Computed values

r2SCAN gives Ar trapped at a vacancy of Ni in Ni2Si (space group Pnma) (the lowest of the inequivalent Ni sites, Ar next to 10 Ni and 6 Si) a shortest argon-nickel distance of 2.57 Å, a shortest argon-silicon distance of 2.61 Å and a d(Ar–V_Ni) with the vacancy at the nearest ideal Ni site of 0.10 Å.

rev-vdW-DF2 with HSE06 band edges gives the point defect Sc_Ge in alpha-quartz GeO2 (with the pure elements as reservoirs) (remark: not checked against measurements) a defect formation energy at mid-gap of -2.68 eV and a stable charge state q at midgap EF of -1 e.

RPBE//rev-vdW-DF2 gives the reaction Ni(Me-amd)2* → Ni(CH3NC(CH3)NCH2)(Me-amd)* + H* on Al/Ni-terminated NiAl(110) precovered with 21.9 Ni per nm² (1.64 nm² cell, Me-amd: N,N'-dimethylacetamidinate) (remark: the program warned about an electronic state) a transition-state level on the energy profile, with the gas-phase reactant as zero of -0.48 eV.

r2SCAN predicts that an O atom (bonded to 3 Ga; 3.48 Å from the defect) at an O vacancy holding one H (charge +1; as H on metal; the missing O was bonded to 3 Ga; nearest metals Ga at 1.8 Å, Ga at 2.1 Å, Ga at 2.9 Å, Ga at 3.1 Å and Ga at 3.7 Å) in a-GaZnO (Ga:Zn = 5:1) (remark: not checked against measurements; a learned potential made the glass; includes a lasting rearrangement of the glass; without the cell's charged background, about 0.2 eV higher per unit of positive charge; with the core hole its sign may differ) has an initial-state O 1s core-level binding energy shift relative to the O average in the defect-free film of -0.47 eV and an initial-state ΔBE(O 1s) vs. the same atom without the defect of -0.39 eV.

rev-vdW-DF2 predicts that Ti_6 cluster on β-Si3N4(10-10) with 4.5 NH2 and 4.5 NH groups per nm² (lowest form found, unreacted with the surface) (remark: the same calculation in r2SCAN+rVV10 missed its lab check; may include a change of the surface itself; rests on an intact structure that is metastable against reacting with the surface) has an energy gain per atom on clustering of isolated adatoms (positive if clustering is favourable) of 1.89 eV, a dissociation energy for loss of one atom as an isolated adatom of 2.19 eV, a ΔE per atom relative to bulk metal of 1.84 eV, a cohesive energy per atom of the adsorbed cluster, including its bonding to the surface, vs. free atoms (positive = bound) of 3.55 eV, a splitting energy into 4-atom + 2-atom adsorbed clusters of 2.80 eV and a splitting energy into 3-atom + 3-atom adsorbed clusters of 2.34 eV.

HSE06 predicts that interstitial O near the interface of SiO2 on Si0.5Ge0.5(001) strained to Si (0.4 Å into the Si0.5Ge0.5 from interface 1, bonded to 1 Ge + 1 Si at charge 0) (remark: one site in one model) has a spin-only total magnetic moment of the supercell, charge state 0 of 0.00 μB, a shortest bond length of the O atom, to Si, charge state 0 of 1.598 Å and an IAO charge of the O atom, charge state 0 of -0.89 e.

r²SCAN+rVV10 gives the reaction Al* + 3 HCl(g) + 2 PEt3(g) → Al vacancy holding 3 H + AlCl3(PEt3)2(g) at a top Al atom (originally bonded to 3 O) on bare α-Al2O3(0001) (1.37 nm² cell) (remark: not checked against measurements) an overall reaction energy, normalised to the number of atoms removed of -3.90 eV.

HSE06 + one-dimensional multiphonon theory gives a vanadium-for-Al substitution in wurtzite AlN (net spin 0 μB at charge +2 and 1 μB at charge +1) (remark: other routes probably dominate; such values missed their lab check badly, and real capture can be far faster) a σp (direct multiphonon, 300 K, q = +1) of 3.5e-23 cm², a σp (direct multiphonon, 150 K, q = +1) of 4.2e-24 cm², a σp (direct multiphonon, 450 K, q = +1) of 1.1e-22 cm², a hole capture coefficient Cp at 300 K by direct multiphonon capture, initial charge state +1 of 3.3e-16 cm³/s and a local Arrhenius activation energy of the cross-section for capturing a hole at charge +1, near 300 K of 0.07 eV.